{"formula": "the gas-phase protolysis MoCl3F + HF → MoCl2F2 + HCl", "xc": "CCSD(T)//ωB97X-D3(BJ)", "remark": "the same calculation in ωB97M-V missed its lab check on transition metals' reaction enthalpies", "reaction enthalpy at 298 K [kJ/mol]": 19.4}
{"formula": "the gas-phase ligand exchange RuH2Cl2 + SiH4 → RuH3Cl + SiH3Cl", "xc": "CCSD(T)//ωB97X-D3(BJ)", "remark": "not checked against measurements; a species has a lower, rearranged form; a species is a high-lying singlet, not what would really form", "reaction enthalpy at 298 K [kJ/mol]": 31.8}
{"formula": "the gas-phase oxidative addition Ru(cymene) + HBr → RuH(cymene)Br", "case": "cymene: p-cymene", "xc": "ωB97M-V//ωB97X-D3(BJ) (ωB97X-V for some structures)", "remark": "this method missed its lab check on transition metals' reaction enthalpies", "reaction enthalpy at 298 K [kJ/mol]": -258.2, "Gibbs energy of reaction at 100 °C and 1 bar [kJ/mol]": -197.6, "Gibbs energy of reaction at 200 °C and 1 bar [kJ/mol]": -180.7, "Gibbs energy of reaction at 300 °C and 1 bar [kJ/mol]": -163.7, "Gibbs energy of reaction at 400 °C and 1 bar [kJ/mol]": -146.7}
{"formula": "the gas-phase protolysis Ir(CH2CHCHCH2)Cp + HCOOH → Ir(CH2CHCHCH2)(HCOO) + CpH", "xc": "ωB97M-V//ωB97X-D3(BJ)", "remark": "this method missed its lab check on transition metals' reaction enthalpies", "reaction enthalpy at 298 K [kJ/mol]": 123.1, "Gibbs energy of reaction at 100 °C and 1 bar [kJ/mol]": 117.4, "Gibbs energy of reaction at 200 °C and 1 bar [kJ/mol]": 115.9, "Gibbs energy of reaction at 300 °C and 1 bar [kJ/mol]": 114.5, "Gibbs energy of reaction at 400 °C and 1 bar [kJ/mol]": 113.1}
{"formula": "gas-phase oxidative-addition pathway from RhCl(CO) + Cl₂ to RhCl₃(CO)", "xc": "r2SCAN-D4//ωB97X-D3(BJ)", "remark": "the same calculation in ωB97M-V missed its lab check on transition metals' reaction enthalpies", "reaction enthalpy at 298 K [kJ/mol]": -252.2}
{"formula": "gas-phase reaction SiH₂Cl₂ + CH₃CH₂OH → SiH₂ClOCH₂CH₃ + HCl", "xc": "CCSD(T)//ωB97X-D3(BJ)", "reaction enthalpy at 298 K [kJ/mol]": -19.7}
{"formula": "gas-phase oxidative addition Pt(CH3)2(cod) + HBr → PtH(CH3)2(cod)Br", "case": "cod: 1,5-cyclooctadiene", "xc": "PW6B95-D3(BJ)//ωB97X-D3(BJ)", "remark": "the same calculation in ωB97M-V missed its lab check on transition metals' reaction enthalpies; the path may end in a higher isomer of the product", "reaction enthalpy at 298 K [kJ/mol]": -27.0}
{"formula": "gas-phase oxidative addition Rh[MeNC(Me)NMe](CO)₂ + CH₃CH₂I → Rh[MeNC(Me)NMe](C₂H₅)I(CO)₂", "case": "Me-amd: N,N'-dimethylacetamidinate", "xc": "PW6B95-D3(BJ)//ωB97X-D3(BJ)", "remark": "the same calculation in ωB97M-V missed its lab check on transition metals' reaction enthalpies; a species has a lower, rearranged form; the path may end in a higher isomer of the product", "reaction enthalpy at 298 K [kJ/mol]": -45.8}
{"formula": "the gas-phase insertion WH2Cp2 + GeH2 → WH(GeH3)Cp2", "xc": "r2SCAN-D4//ωB97X-D3(BJ)", "remark": "the same calculation in ωB97M-V missed its lab check on transition metals' reaction enthalpies", "reaction enthalpy at 298 K [kJ/mol]": -212.5}
{"formula": "gas-phase reaction GeCl₄ + (CH₃)₂NNH₂ → GeCl₃NHN(CH₃)₂ + HCl", "xc": "PW6B95-D3(BJ)//ωB97X-D3(BJ)", "reaction enthalpy at 298 K [kJ/mol]": 33.5}
{"formula": "gas-phase oxidative addition CuCp + H2O → CuHCp(OH)", "xc": "CCSD(T)//ωB97X-D3(BJ)", "remark": "the same calculation in ωB97M-V missed its lab check on transition metals' reaction enthalpies", "reaction enthalpy at 298 K [kJ/mol]": 43.8}
{"formula": "gas-phase formation of NiH₂ and SiH₃Cl from NiHCl and SiH₄ via ligand exchange", "xc": "ωB97M-V//ωB97X-D3(BJ)", "remark": "not checked against measurements; a ground state's spin is unsure", "reaction enthalpy at 298 K [kJ/mol]": 60.5, "Gibbs energy of reaction at 100 °C and 1 bar [kJ/mol]": 59.8, "Gibbs energy of reaction at 200 °C and 1 bar [kJ/mol]": 59.6, "Gibbs energy of reaction at 300 °C and 1 bar [kJ/mol]": 59.3, "Gibbs energy of reaction at 400 °C and 1 bar [kJ/mol]": 59.0}
{"formula": "gas-phase reaction RhH(CO)₄ + CH₃SH → Rh(CH₃S)(CO)₄ + H₂", "xc": "PW6B95-D3(BJ)//ωB97X-D3(BJ)", "remark": "the same calculation in ωB97M-V missed its lab check on transition metals' reaction enthalpies", "reaction enthalpy at 298 K [kJ/mol]": 10.9}
{"formula": "the gas-phase oxidative addition Rh(EtCp) + CH3CH2I → Rh(C2H5)(EtCp)I", "xc": "r2SCAN-D4//ωB97X-D3(BJ)", "remark": "the same calculation in ωB97M-V missed its lab check on transition metals' reaction enthalpies", "reaction enthalpy at 298 K [kJ/mol]": -304.3}
{"formula": "gas-phase reaction SiHCl₃ + CH₃CH₂OH → SiCl₃OCH₂CH₃ + H₂", "xc": "PBE0-D3(BJ)//ωB97X-D3(BJ)", "reaction enthalpy at 298 K [kJ/mol]": -99.9}
{"formula": "the gas-phase protolysis Ti(CH3)Cl3 + HN(CH3)2 → Ti(N(CH3)2)(CH3)Cl2 + HCl", "xc": "CCSD(T)//ωB97X-D3(BJ)", "remark": "the same calculation in ωB97M-V missed its lab check on transition metals' reaction enthalpies", "reaction enthalpy at 298 K [kJ/mol]": 38.0}
{"formula": "the gas-phase insertion Mo((CH3)3CN)2Cl2 + SiH2 → Mo((CH3)3CN)2(SiH2Cl)Cl", "xc": "PW6B95-D3(BJ)//ωB97X-D3(BJ)", "remark": "the same calculation in ωB97M-V missed its lab check on transition metals' reaction enthalpies", "reaction enthalpy at 298 K [kJ/mol]": -235.0}
{"formula": "gas-phase abstraction Rh(MeCp)(chd) + CH3 → Rh(cyclo[C(CH2)CHCHCHCH])(chd) + CH4", "case": "chd: 1,3-cyclohexadiene", "xc": "PW6B95-D3(BJ)//ωB97X-D3(BJ)", "remark": "the same calculation in ωB97M-V missed its lab check on transition metals' reaction enthalpies", "reaction enthalpy at 298 K [kJ/mol]": -66.1}
{"formula": "gas-phase protolysis Sc(Me-amd)Cp2 + HCl → ScCp2Cl + HMe-amd", "case": "HMe-amd: N,N'-dimethylacetamidine, Me-amd: N,N'-dimethylacetamidinate", "xc": "r2SCAN-D4//ωB97X-D3(BJ)", "remark": "the same calculation in ωB97M-V missed its lab check on transition metals' reaction enthalpies", "reaction enthalpy at 298 K [kJ/mol]": -18.1}
{"formula": "gas-phase reaction RuOF₄ + HI → RuOF₃I + HF", "xc": "r2SCAN-D4//ωB97X-D3(BJ)", "remark": "the same calculation in ωB97M-V missed its lab check on transition metals' reaction enthalpies", "reaction enthalpy at 298 K [kJ/mol]": -66.3}
{"formula": "gas-phase CrO₂Cl₂ + (CH₃)₃CNH₂ ⟶ CrO₂((CH₃)₃CNH)Cl + HCl", "xc": "ωB97M-V//ωB97X-D3(BJ)", "remark": "this method missed its lab check on transition metals' reaction enthalpies", "reaction enthalpy at 298 K [kJ/mol]": -12.8, "Gibbs energy of reaction at 100 °C and 1 bar [kJ/mol]": -2.6, "Gibbs energy of reaction at 200 °C and 1 bar [kJ/mol]": 0.5, "Gibbs energy of reaction at 300 °C and 1 bar [kJ/mol]": 3.6, "Gibbs energy of reaction at 400 °C and 1 bar [kJ/mol]": 6.7}
{"formula": "gas-phase oxidative addition Mo(CH2CHCH2)Cp(CO) + HCl → MoH(CH2CHCH2)CpCl(CO)", "xc": "r2SCAN-D4//ωB97X-D3(BJ)", "remark": "the same calculation in ωB97M-V missed its lab check on transition metals' reaction enthalpies; a species has a lower, rearranged form; the path may end in a higher isomer of the product", "reaction enthalpy at 298 K [kJ/mol]": -134.0}
{"formula": "gas-phase reaction Hf(CH3O)(MeCp)2(CH3) + cyclo[CH2SiH2CH2SiH2] → Hf(CH2SiH2CH2SiH2(cyclo[CHCHCHCHC(CH3)]))(CH3O)(MeCp)(CH3)", "case": "second reactant: a molecular model of a carbosilane ring of two Si; surface modeled: a low-k organosilicate", "xc": "r2SCAN-D4//ωB97X-D3(BJ)", "remark": "not checked against measurements", "reaction enthalpy at 298 K [kJ/mol]": 35.4}
{"formula": "VOCl₃ + CH₃OH → V(CH₃O)(OH)Cl₃ (addition, gas phase)", "xc": "PW6B95-D3(BJ)//ωB97X-D3(BJ)", "remark": "not checked against measurements", "reaction enthalpy at 298 K [kJ/mol]": 34.1}